DFT results

Formula  Symmetry  System  Theory  Result
TiNbMo  Fmm2  (010) surface  r2SCAN+rVV10  WF 4.7 eV
Ca2Ti3O8  No. 12  -  DFT (r2SCAN)  high-frequency relative permittivity used in polaron modelling 4.45; total (electronic + ionic) dielectric constant used for polaron modeling 44.9; average energy of the polar LO modes 76 meV
BaB2Se6  No. 64  -  G0W0 with spin-orbit coupling  calculated electronic band gap 3.3 eV
Zn8HfTi7N16  No. 1  -  r2SCANh  magnetic moment per atom 0.0 μB per atom
La2Pd5Cu5  Pmmm  (111) surface  DFT (r2SCAN)  surface energy σ 1.5 J/m²
LiTaO3  No. 62  (0 1 1) surface  DFT (r2SCAN)  surface energy σ 0.8 J/m²
Bi3Te2S  No. 164  -  r2SCAN+rVV10  magnetic moment per atom 0.0 μB per atom
half-Heusler MgCuSb  No. 216  (1 1 0) surface  r2SCAN+rVV10  WF 4.0 eV
antifluorite Mg2Ge  Fm-3m  -  r2SCAN+rVV10  mean atomic volume 21 A^3/atom
Nb2Mo3Ga3  No. 193  (0001) surface  DFT (r2SCAN)  surface energy σ 1.6 J/m²
CdBe2Se3  No. 43  Na substitutional on Cd  r2SCAN, against HSE06's band edges  defect acceptor level above the valence band edge 0.48 eV; deepest defect level measured from the nearest band edge 0.48 eV
Li3FeO3  Pnma  (100) surface  r2SCAN+U  surface energy σ 1.1 J/m²
LuBiO4  No. 125  Fe at an interstitial site  the study of a defect (r2SCAN, against HSE06's band edges)  defect formation energy E_f (EF at midgap, most favorable chemical potentials) -0.34 eV; energy to form the interstitial from its elemental reservoir at a mid-gap Fermi level -4.33 eV
Au2InGaO4  P-3m1  (11-20) surface  DFT (r2SCAN)  surface energy σ 0.9 J/m²
AgSb2S3Cl  No. 11  -  hybrid DFT (HSE06)  calculated electronic band gap 1.1 eV
Tl4V2O7  P-3m1  -  DD-r2SCANH with spin-orbit coupling  difference between the lowest direct and fundamental band gaps (E_dir − Eg) in DD-r2SCANH 0.02 eV
Mg14AgIn  No. 123  -  DFT (r2SCAN)  mean atomic volume 22 A^3/atom
MoBe4Cd3Sn8P16  I-4  -  DFT (r2SCAN)  heat of formation -0.2 eV atom⁻¹
TiPt3Cu2  Cmmm  -  DFT (r2SCAN)  average vacancy-set energy 1.41 eV
Ga3O3N  No. 166  -  DFT (r2SCAN)  heat of formation -1.6 eV atom⁻¹
TmFe4Si2  No. 58  -  DFT (r2SCAN)  shear modulus 77 GPa; Young's modulus 196 GPa
Cu2RuO5  I4mm  -  r2SCAN+U+rVV10  calculated lowest direct bandgap 1.33 eV
Th2Ge  No. 140  -  r2SCAN+rVV10  K0 85 GPa
Ti3Sn2O10  No. 35  -  DFT (r2SCAN)  heat of formation -2.7 eV atom⁻¹